Computed values

r²SCAN gives Pt_i in zinc-blende ZnSe (space group F-43m, #216) a nearest-neighbour distance dNN of Pt (neighbour: Se), charge +1 of 2.38 Å. ωB97M-V/SMD//B3LYP-D4 predicts that the Si(OH)3-Si(SiH3)2GeH3/H2O etch reaction (SiGe cluster model, Si-Si bond breaking, aqueous) (associative reaction in pure water with 3 more waters included explicitly) (remark: this method missed its lab check) has a free energy of the pre-reaction complex with respect to the isolated reactants at 25 °C of 6.0 kJ mol⁻¹, a ΔG‡(TS1) vs. separated reactants (Si–O formation, 25 °C) of 53.9 kJ mol⁻¹, a G(first intermediate, adduct) − G(separated reactants) at 25 °C of 49.2 kJ mol⁻¹, a Gibbs free energy ΔG at 25 °C of the second transition state, in which the Si–Si bond breaks, referenced to infinitely separated reactants of 69.8 kJ mol⁻¹, a ΔG(IM2) relative to isolated reactants (bond cleaved, new group on central atom, T = 25 °C) of 51.2 kJ mol⁻¹ and a G(TS3, H transfer) − G(isolated reactants) at 25 °C of 70.3 kJ mol⁻¹. r²SCAN predicts that interstitial H in non-crystalline In-Sn oxide of metal ratio In:Sn = 9:1 (charge state +1, H forms a hydroxyl on an O with three In neighbours (2.20, 2.28, 2.30 Å), nearest other O 1.67 Å from H) (remark: a learned potential made the glass; this method's wavenumbers just missed their lab check) has an O-H stretching mode frequency (harmonic) of 3140 cm^-1, an O–H bond length of 0.992 Å and a net charge on H by Bader partitioning of 0.62 e. RPBE//rev-vdW-DF2 gives COOH adsorbed on Ru(0001) with an Cl precoverage of 5.9 nm⁻² (cell cross-section 1.02 nm^2) (remark: the same calculation in rev-vdW-DF2 missed its lab check on clean surfaces) an E_form (ref. H2O(g), CH4(g), H2(g)) of 2.30 eV and a change in adsorbate binding energy from the clean surface (positive = weakened, negative = strengthened) of 0.43 eV. r²SCAN predicts that an ordered alloy with sulfur at a site fraction x = 1/8 on the nitrogen sublattice of titanium mononitride (TiN) (space group Fm-3m, #225) (neutral Ti8N7S cell of symmetry Fm-3m, in tension along [100], other stresses relaxed) has a d(Ti–S) of the most stretched bond at tensile strain ε = 12.5% of 2.678 Å, a d(Ti–S) of the most stretched bond at tensile strain ε = 15% of 2.747 Å, a d(Ti–S) of the most stretched bond at tensile strain ε = 17.5% of 2.819 Å and a d(Ti–S) of the most stretched bond at tensile strain ε = 20% of 2.899 Å. DD-PBE0 on HSE06 geometries predicts that Ge on La's site next to interstitial O in hexagonal La2O3 (space group P-3m1) (charge 0, spin 1/2, about C1 symmetry, nucleus: La with 8 O at 2.39 to 2.82 Å, 2.82 Å from the atom with the most spin, mean of 2 alike) (remark: this charge is never the stable one) has a Voronoi spin population of the atom of -0.007 electrons. r2SCAN on HSE06 geometries gives an interstitial vanadium atom in diamond-cubic germanium (space group Fd-3m, #227) (at the measured lattice, charge +1, spin 2, about Td symmetry, nucleus: V with 10 Ge at 2.57 to 2.87 Å, part of the defect and with the most spin) (remark: a mean over unlike nuclei or directions) a Voronoi spin population of the atom of 2.953 electrons. HSE06 on r2SCAN geometries predicts that an O atom (bonded to 2 In and 1 Ga; 2.90 Å from the defect) at interstitial H (charge +1; as a hydroxyl; nearest metals Ga at 2.3 Å, Ga at 2.4 Å, Ga at 2.7 Å, Ga at 2.8 Å and In at 2.9 Å) in a-In-Ga-O (cation ratio In:Ga = 1:1) (remark: such values missed their lab check; a learned potential made the glass) has a ¹⁷O quadrupolar coupling constant C_Q of 5.67 MHz. HSE06 on r2SCAN geometries gives an O atom (neighbours Ga at 1.81 Å (which has 3 O), Zn at 1.92 Å (4 O), Zn at 1.95 Å (4 O); 2.14 Å from the defect) at an O vacancy (charge +1; the missing O was bonded to 2 Ga and 1 Zn; nearest metals Ga at 1.7 Å, Ga at 1.8 Å, Zn at 2.1 Å, Zn at 3.1 Å and Ga at 3.3 Å) in amorphous Ga-Zn oxide (Ga:Zn = 2:1) (remark: a learned potential made the glass; this form is never the stable one in HSE06) a s-channel spin population in the atom's projector augmented-wave sphere of 0.008 electrons and a p-orbital spin population in the atom's PAW sphere of 0.078 electrons. RPBE+D4 gives Ru diffusion along the coincidence interface of Cu(111) with two sheets of graphene (matched at 12:13 surface cells, rotated by 16.1°, graphene strained by -1.5% and -1.5%) (remark: the same calculation in r2SCAN missed its lab check; an idealized interface; its electronic state is unsure; its dispersion energy is unsure) a segregation energy, E_seg, with respect to the most stable bulk site in Cu (negative for attraction) of 0.12 eV. RPBE//r2SCAN+rVV10 gives the etch step (*O)3SiF + HF(g) + HF(g) → (*O)2SiF2 + *OH + HF(g) (HF breaking the Si-O back bond, with a second HF as the proton's relay) on α-cristobalite SiO2(101) with a single-silanol density of 4.9 × 10^14 cm⁻² (1.63 nm^2 surface supercell) (remark: not checked against measurements) an initial-state coadsorption energy E_coads for both molecules (negative values indicate binding) of -0.70 eV, an energy of reaction between the separated reactants and the separated products of 0.72 eV, a lowest reaction energy found among the sites, separated reactants to separated products of -0.07 eV and a ΔE_rxn (separated reactants → adsorbed products, before desorption) of 0.61 eV. r²SCAN gives B_Si with additional H near the SiO2/Si(001) interface of model 2 (located in Si, interface 1 at a distance of 8.0 Å) (remark: one site in one model; one charge is only metastable; the same calculation in HSE06 missed its lab check) an E(0/-1) − EV, with EV of Si of 1.02 eV. r²SCAN predicts that an In atom (neighbours O at 2.09, 2.12, 2.17, 2.24 and 2.25 Å; nearest metal Ga at 2.97 Å; 6.62 Å from the defect) at an O vacancy holding one H (charge 0; as H on metal; the missing O was bonded to 2 In and 2 Zn; nearest metals Zn at 1.9 Å, In at 2.3 Å, In at 2.3 Å, Zn at 2.5 Å and Zn at 3.1 Å) in amorphous In-Ga-Zn oxide (In:Ga:Zn = 3:1:1) (remark: a learned potential made the glass; it may ionize in a larger cell; this form is never the stable one in HSE06) has a s-channel spin population in the atom's projector augmented-wave sphere of 0.004 electrons, a p-orbital spin population in the atom's PAW sphere of 0.001 electrons and an atomic d spin population ρd within the PAW radius of 0.000 electrons. PBEsol on r2SCAN geometries gives an extra Rh atom in amorphous Ge2As3Se5 (charge +1, Fermi level at mid-gap, mean over cells' lowest sites) (remark: not checked against measurements; a learned potential made the glass; the guest binds to a flaw of the glass in some cells) a solution energy with respect to elemental bulk Rh of -0.22 eV and a solution energy relative to a free Rh atom of -6.89 eV. r²SCAN predicts that Cl_i in AlNTi2 (space group P63/mmc, #194) (energetically preferred site, Cl with 2 Ti and 3 Al neighbors, referenced to Cl2 gas) (remark: not checked against measurements) has a dissolution energy neglecting zero-point vibrations of 1.94 eV and a heat of solution with zero-point correction of 1.98 eV. r2SCAN with semicore states gives a Ga atom (bonded to 5 O at 1.88 to 2.04 Å) in amorphous Ga-Zn oxide (Ga:Zn = 5:1) (defect-free, quenched sample 3) (remark: such values missed their lab check; a learned potential made the glass) a NQCC C_Q for Ga-71 of -13.9 MHz. HISS predicts that the V_In–F_O pair in bixbyite indium(III) oxide (6-fold O-coordinated In site, mean distance 2.19 Å, total magnetic moment 2 μB for q = +2 and 1 μB for q = +1) (remark: the same atoms are lower as another defect) has a generalised configuration coordinate offset ΔQ between the +2 and +1 charge states of 3.08 amu^½ Å and a maximum displacement of any atom between the q = +2 and q = +1 geometries of 0.17 Å. LAK on r2SCAN geometries gives R3m-structured InGaZnO4 with 7.7×10²⁰ Nb atoms per cubic centimeter in place of 6.25% of its In atoms (Ga and Zn each in their own layers, supercell of neutral dopants, lattice constants from undoped r2SCAN, 3m dopant site, SOC not included) (remark: the same calculation in HSE06 missed its lab check; another form is close in energy, and other methods may prefer it) a Moss–Burstein shift from rigid-band filling of the pure host to the same electron concentration of 0.979 eV, a m*e,opt of the undoped host in the RBA at matched carrier density of 0.394 m_e and an unscreened plasma energy Ep for an equal density of conduction electrons in the frozen band structure of the undoped crystal of 1.64 eV. r2SCAN molecular dynamics predicts that one impact of a neutral 25 eV Kr atom on fluorinated monoclinic HfO2(-111), with 18.3 F per nm² (incident along the normal, aimed at a point 0.1 Å from the highest Hf atom, on a line that passes 0.54 Å from F 1.8 Å above the top and 0.10 Å from Hf at the top, slab at 0 K) (remark: one trajectory, not a mean) has a maximum recoil energy Er,max of F slab atoms of 10.07 eV. r²SCAN predicts that polar o-ZrO2 co-doped on the cation sublattice with Y (6.25%) and Nb (6.25%) ((001) layer under equibiaxial strain of +2%, one Zr28Y2Nb2O64 special quasi-random cell, domain-wall-free switching through Pbcm with oxygen displaced across the cation layers) (remark: the same calculation in r2SCAN+rVV10 missed its lab check; real films switch at far lower fields) has a forward-switching intrinsic Ec, from the steepest gradient of the energy–polarization path of 14.6 MV/cm and an Ec,int from the path's maximum slope, backward direction of 14.5 MV/cm. HSE06+D3(BJ) gives a V_S–Cl complex near the a-HfO2/1L-WS2 interface (at a depth of 1.5 Å in single-layer WS2 from interface 1) (remark: one site in one model; this method missed its lab check) an isotropic W-183 hyperfine coupling constant of the atom with the largest spin density, charge state 0 of -29.2 MHz. rev-vdW-DF2//r2SCAN+rVV10 predicts that the reaction C2H5* + H* → C2H6(g) (recombinative desorption) at two neighbouring top atoms (N-C2H5 and N-H) on otherwise H-terminated GaN(000-1) (0.75 ML H coverage, 1.05 nm² surface cell) (remark: r2SCAN+rVV10 missed its lab check on barriers; a spin crossing wasn't calculated) has an Ea,overall incl. desorption (largest energy increase from any state to a later one) of 3.92 eV. HSE gives Ce on B's site in zinc-blende BP (space group F-43m) (remark: not checked against measurements) a lowest thermodynamically stable charge state of 0.00 e. r²SCAN predicts that a Zn atom (bonded to 4 O; to 5 O without the defect; 3.29 Å from the defect) at an O vacancy holding one H (charge +1; as H on metal; the missing O was bonded to 2 Ga and 1 Zn; nearest metals Ga at 1.8 Å, Zn at 2.0 Å, Ga at 2.8 Å, Zn at 3.3 Å and Ga at 3.5 Å) in In-Ga-Zn oxide (amorphous, 1:3:2 metal atomic ratio) (remark: such values missed their lab check; a learned potential made the glass; includes a lasting rearrangement of the glass) has a zinc-67 quadrupolar coupling C_Q of -40.8 MHz and a ηQ of 0.50.